Calculated properties

LC-ωPBE-D3(BJ)/SMD//B3LYP-D4 run on OH⁻-induced Si–N bond scission at the SiF2-NH unit of the silicon nitride model ring SiF2NH(SiH2NH)3 in water, 3 extra explicit H2O, [etchant] = 1 M, associative pathway (remark: this method missed its lab check) finished: relative Gibbs energy of the pre-reactive complex (25 °C, separated reactants as zero) = 33.0 kJ/mol, relative Gibbs energy of TS1 (Si-O formation, 25 °C, separated reactants taken as zero) = 50.4 kJ/mol, Gibbs free energy of the first intermediate (adduct) relative to the separated reactants at 25 °C = 36.8 kJ/mol, ΔG of the second intermediate vs. separated reactants (adduct, 25 °C) = -40.7 kJ/mol, Gibbs free energy of the third intermediate (adduct) relative to the separated reactants at 25 °C = 10.9 kJ/mol, ΔG(separated reactants → TS4) at 25 °C (H transfer with Si–N bond breaking) = 17.7 kJ/mol
LC-ωPBE-D3(BJ)/SMD//B3LYP-D4 run on the aqueous cleavage of the Si-O bond of Si(OH)3-OH by OH⁻, 6 further explicit waters, etchant at 1 mol/L, associative path (remark: this method missed its lab check) finished: relative Gibbs energy of the pre-reactive complex (25 °C, separated reactants as zero) = -15.1 kJ/mol, free energy of TS1 (Si–O formation with H transfer) relative to the isolated reactants at 25 °C = 38.0 kJ/mol, Gibbs free energy of the intermediate (adduct) relative to the separated reactants at 25 °C = 6.4 kJ/mol, free energy of the second transition state (Si–O bond breaking and hydrogen transfer) with respect to the isolated reactants at 25 °C = 44.2 kJ/mol, ΔG of the product complex vs. separated reactants (25 °C) = -15.8 kJ/mol
PBE0-D3(BJ)/SMD//B3LYP-D4 run on Si-N bond breaking in silicon nitride (modeled by the cluster Si(NH2)2(OH)-NH2) by an aqueous etchant of HF plus HCl, microsolvated by 3 additional H2O, c(preassociated etchant) = 1 mol/L, associative path (remark: this method missed its lab check) finished: relative Gibbs energy of the pre-reactive complex (25 °C, separated reactants as zero) = -43.5 kJ/mol, relative Gibbs energy of TS1 (Si-O formation, 25 °C, separated reactants taken as zero) = -27.7 kJ/mol, Gibbs free energy of the first intermediate (adduct) relative to the separated reactants at 25 °C = -58.8 kJ/mol, Gibbs free energy change from the isolated reactants to the second transition state (involving 2 H transfers) at 25 °C = -42.9 kJ/mol, ΔG of the second intermediate vs. separated reactants (adduct, 25 °C) = -96.7 kJ/mol, G(TS3, 2 H transfers) − ΣG(isolated reactants) at 25 °C = -82.7 kJ/mol
ωB97M-V/C-PCM//B3LYP-D4 run on Zr–O bond cleavage in Zr(OH)3-OZr(OH)3 (a cluster model of ZrO2) by HF2⁻ in aqueous solution, etchant at 1 mol/L, no additional explicit waters, path with prior binding of the new group to the metal (remark: this method missed its lab check; includes the metal's uptake of water; the metal may hold too few waters; with so few waters the separated reactants lie too high, so the etchant seems too reactive; forms with a further bridge, which can be much lower, were left out) finished: relative Gibbs energy of the pre-reactive complex (25 °C, separated reactants as zero) = -1.8 kJ/mol, free energy of TS1 (Zr–F formation with H transfer) relative to the isolated reactants at 25 °C = -5.4 kJ/mol, Gibbs free energy at 25 °C of intermediate Int1 (after the metal binds a new ligand other than water, before bond cleavage) referenced to the infinitely separated reactants = -60.1 kJ/mol, relative free energy of TS2 at 25 °C (Zr-F bond formation, separated reactants taken as zero) = -57.8 kJ/mol, G_rel of intermediate 2 after coordination of a new non-water ligand to the metal and before bond cleavage (25 °C, reference: separated reactants) = -146.3 kJ/mol, relative Gibbs energy of the third transition state (hydrogen transfer, 25 °C, separated reactants = 0) = -73.0 kJ/mol
LC-ωPBE-D3(BJ)/SMD//B3LYP-D4 run on the aqueous cleavage of the Hf-O bond of Hf(OSiH3)2(OH)-OSiH3 (a cluster model of a silicate of Hf) by H2O2 (keeping its O-O bond), 3 further explicit waters, etchant at 1 mol/L, a path on which the metal first binds the new group (remark: this method missed its lab check; includes the metal's uptake of water; the metal may hold too few waters; forms with a further bridge, which can be much lower, were left out) finished: relative Gibbs energy of the pre-reactive complex (25 °C, separated reactants as zero) = -40.9 kJ/mol, free energy of TS1 (Hf–O formation with H transfer) relative to the isolated reactants at 25 °C = 7.2 kJ/mol, Gibbs free energy at 25 °C of intermediate Int1 (after the metal binds a new ligand other than water, before bond cleavage) referenced to the infinitely separated reactants = -39.3 kJ/mol, Gibbs free energy change from the isolated reactants to the second transition state (involving 2 H transfers) at 25 °C = -10.6 kJ/mol, G_rel of intermediate 2 after coordination of a new non-water ligand to the metal and before bond cleavage (25 °C, reference: separated reactants) = -12.9 kJ/mol, relative Gibbs energy of TS3 (Hf-O scission, 25 °C, separated reactants = 0) = 11.4 kJ/mol
DLPNO-CCSD(T)/CBS//B3LYP-D4 plus ωB97M-V/SMD solvation run on Si-Si bond cleavage in SiH2(SiH3)-SiH3 (a cluster model of silicon) by OH⁻ in aqueous solution, 2 extra explicit H2O, [etchant] = 1 M, associative pathway (remark: this method missed its lab check) finished: relative Gibbs energy of the pre-reactive complex (25 °C, separated reactants as zero) = 33.1 kJ/mol, relative Gibbs energy of TS1 (Si-O formation, 25 °C, separated reactants taken as zero) = 42.4 kJ/mol, Gibbs free energy of the first intermediate (adduct) relative to the separated reactants at 25 °C = 27.7 kJ/mol, ΔG(TS2, Si–Si cleavage) vs. separated reactants at 25 °C = 43.8 kJ/mol, G(INT2) − G(separated reactants) at 25 °C (bond broken, new group on the center) = 27.7 kJ/mol, relative Gibbs energy of the third transition state (hydrogen transfer, 25 °C, separated reactants = 0) = 31.0 kJ/mol
PBE0-D3(BJ)/SMD//B3LYP-D4 run on attack of OH⁻, accompanied by N(CH3)4⁺, that cleaves the Ge–Si bond of Ge(SiH3)3-SiH3 (a molecular model of SiGe) in water, 3 extra explicit H2O, [preassociated etchant] = 1 M, direct route, no adduct (remark: this method missed its lab check) finished: relative Gibbs energy of the pre-reactive complex (25 °C, separated reactants as zero) = 25.9 kJ/mol, relative Gibbs energy ΔG of the intermediate (bond cleaved, incoming group bound to the central atom, 25 °C, separated reactants as zero) = 117.6 kJ/mol, relative Gibbs energy of TS2 (hydrogen transfer, 25 °C, separated reactants as zero) = 124.6 kJ/mol, ΔG of the product complex vs. separated reactants (25 °C) = 44.6 kJ/mol
ωB97M-V/C-PCM//B3LYP-D4 run on the aqueous cleavage of the Sn-O bond of Sn(OH)2F-OSn(OH)3 (a cluster model of SnO2) by HF2⁻, 3 further explicit waters, etchant at 1 mol/L, a path on which the metal first binds the new group (remark: this method missed its lab check; includes the metal's uptake of water; the metal may hold too few waters; forms with a further bridge, which can be much lower, were left out) finished: relative Gibbs energy of the pre-reactive complex (25 °C, separated reactants as zero) = -121.8 kJ/mol, free energy of TS1 (Sn–F formation with H transfer) relative to the isolated reactants at 25 °C = -102.2 kJ/mol, Gibbs free energy at 25 °C of intermediate Int1 (after the metal binds a new ligand other than water, before bond cleavage) referenced to the infinitely separated reactants = -151.9 kJ/mol, Gibbs free energy of TS2 (Sn–F bond formation with H transfer) relative to the separated reactants at 25 °C = -112.6 kJ/mol, G_rel of intermediate 2 after coordination of a new non-water ligand to the metal and before bond cleavage (25 °C, reference: separated reactants) = -190.1 kJ/mol, Gibbs energy of the third transition state relative to the separated reactants (Sn-O forms and Sn-O breaks, 25 °C) = -113.4 kJ/mol
DLPNO-CCSD(T)/CBS//B3LYP-D4 plus ωB97M-V/SMD solvation run on Si(OH)3–CH3 + HF (aqueous Si–C cleavage, low-k organosilicate cluster model), associative path, 1 extra explicit water, 1 M etchant (remark: this method missed its lab check) finished: relative Gibbs energy of the pre-reactive complex (25 °C, separated reactants as zero) = 22.4 kJ/mol, relative Gibbs energy of TS1 (Si-F formation, 25 °C, separated reactants taken as zero) = 172.8 kJ/mol, Gibbs free energy of the intermediate (adduct) relative to the separated reactants at 25 °C = 147.0 kJ/mol, free energy of the second transition state (Si–C bond breaking and hydrogen transfer) relative to the isolated reactants at 25 °C = 175.4 kJ/mol, ΔG of the product complex vs. separated reactants (25 °C) = -95.4 kJ/mol
ωB97M-V/C-PCM//B3LYP-D4 run on the aqueous cleavage of the Si-O bond of Si(OH)2F-OSiH3 (a cluster model of SiO2) by water, 6 further explicit waters, in pure water, associative path (remark: this method missed its lab check) finished: relative Gibbs energy of the pre-reactive complex (25 °C, separated reactants as zero) = 12.2 kJ/mol, relative Gibbs energy of TS1 (Si-O formation, 25 °C, separated reactants taken as zero) = 40.5 kJ/mol, Gibbs free energy of the first intermediate (adduct) relative to the separated reactants at 25 °C = 35.6 kJ/mol, ΔG of the second intermediate vs. separated reactants (adduct, 25 °C) = 54.8 kJ/mol, Gibbs free energy of the third intermediate (adduct) relative to the separated reactants at 25 °C = 48.6 kJ/mol, ΔG of the product complex vs. separated reactants (25 °C) = 25.3 kJ/mol
LC-ωPBE-D3(BJ)/SMD//B3LYP-D4 run on the aqueous cleavage of the Zn-O bond of Zn(OH)(H2O)2-OSn(OH)3 (a cluster model of an oxide of In, Ga, Zn or Sn, such as IGZO or ITO) by H3PO4, 3 further explicit waters, etchant at 1 mol/L, a path on which the metal first binds the new group (remark: this method missed its lab check; includes the metal's uptake of water; the metal may hold too few waters; forms with a further bridge, which can be much lower, were left out) finished: relative Gibbs energy of the pre-reactive complex (25 °C, separated reactants as zero) = -134.1 kJ/mol, Gibbs free energy of the intermediate (bond intact, new non-water ligand on the metal) relative to the separated reactants at 25 °C = -132.1 kJ/mol, free energy of the second transition state (Zn–O bond breaking) relative to the isolated reactants at 25 °C = -120.6 kJ/mol, ΔG of the product complex vs. separated reactants (25 °C) = -125.8 kJ/mol
ωB97M-V/C-PCM//B3LYP-D4 run on HF attack on an AlCl2(H2O)-OAl(OH)2(H2O) cluster representing Al2O3 with Al–O bond rupture in aqueous medium, 3 additional explicit waters, etchant concentration 1 mol/L, via initial coordination of the entering group to the metal (remark: this method missed its lab check; includes the metal's uptake of water; the metal may hold too few waters; forms with a further bridge, which can be much lower, were left out) finished: relative Gibbs energy of the pre-reactive complex (25 °C, separated reactants as zero) = -61.1 kJ/mol, relative Gibbs energy of TS1 (Al-F formation, 25 °C, separated reactants taken as zero) = -7.3 kJ/mol, Gibbs free energy of the intermediate (bond intact, new non-water ligand on the metal) relative to the separated reactants at 25 °C = -73.5 kJ/mol, free energy of the second transition state (Al–O bond breaking) relative to the isolated reactants at 25 °C = -34.7 kJ/mol, ΔG of the product complex vs. separated reactants (25 °C) = -60.9 kJ/mol
r2SCAN-D4/SMD//B3LYP-D4 run on the aqueous cleavage of the Si-N bond of Si(SiH3)2(NH2)-NHSiH3 (a cluster model of silicon-rich nitride) by HF2⁻, 3 further explicit waters, etchant at 1 mol/L, associative path (remark: this method missed its lab check) finished: relative Gibbs energy of the pre-reactive complex (25 °C, separated reactants as zero) = 19.9 kJ/mol, Gibbs free energy of the first intermediate (adduct) relative to the separated reactants at 25 °C = -27.1 kJ/mol, relative free energy of TS2 at 25 °C (Si-F bond formation, separated reactants taken as zero) = 27.4 kJ/mol, ΔG of the second intermediate vs. separated reactants (adduct, 25 °C) = -7.2 kJ/mol, Gibbs free energy of the third intermediate (adduct) relative to the separated reactants at 25 °C = 0.9 kJ/mol, fourth transition-state free energy with respect to infinitely separated reactants (hydrogen transfer, 25 °C) = 12.1 kJ/mol
r2SCAN-D4/SMD//B3LYP-D4 run on Si–Si acid hydrolysis of Si(SiH3)2F-SiH3 (silicon cluster model, aqueous, with H3O⁺), 3 extra explicit H2O, [etchant] = 1 M, associative pathway (remark: this method missed its lab check; probably too high, as the hydronium must stay beside the bond) finished: relative Gibbs energy of the pre-reactive complex (25 °C, separated reactants as zero) = 35.2 kJ/mol, ΔG(25 °C) for separated reactants → TS2 (2 H transfers accompanying Si–Si cleavage) = 161.7 kJ/mol, ΔG of the product complex vs. separated reactants (25 °C) = -39.7 kJ/mol
LC-ωPBE-D3(BJ)/SMD//B3LYP-D4 run on H2O2-induced oxidation in water of the Si–Ge linkage in a SiF3–Ge(GeH3)3 cluster representing SiGe, 3 more waters included explicitly, 1 mol dm⁻³ etchant, oxidation proceeds stepwise (remark: this method missed its lab check) finished: relative Gibbs energy of the pre-reactive complex (25 °C, separated reactants as zero) = 34.1 kJ/mol, free energy of TS1 (Si–O formation with H transfer) relative to the isolated reactants at 25 °C = 37.7 kJ/mol, Gibbs free energy of the intermediate (adduct) relative to the separated reactants at 25 °C = 34.7 kJ/mol, free energy of the second transition state (formation of the Ge-O bond, cleavage of the Si-Ge and O-O bonds and hydrogen transfer) with respect to the isolated reactants at 25 °C = 87.1 kJ/mol, ΔG of the product complex vs. separated reactants (25 °C) = -426.3 kJ/mol
r2SCAN-D4/SMD//B3LYP-D4 run on Ge–O bond cleavage in Ge(OH)3-OSiH3 (a cluster model of SiGe oxide) by aqueous HF2⁻, associative path, 1 extra explicit water, 1 M etchant (remark: this method missed its lab check; with so few waters the separated reactants lie too high, so the etchant seems too reactive) finished: relative Gibbs energy of the pre-reactive complex (25 °C, separated reactants as zero) = 1.5 kJ/mol, relative Gibbs energy of TS1 (Ge-F formation, 25 °C, separated reactants taken as zero) = 9.6 kJ/mol, Gibbs free energy of the intermediate (adduct) relative to the separated reactants at 25 °C = -3.9 kJ/mol, free energy of the second transition state (Ge–O bond breaking and hydrogen transfer) with respect to the isolated reactants at 25 °C = 10.6 kJ/mol, ΔG of the product complex vs. separated reactants (25 °C) = -16.2 kJ/mol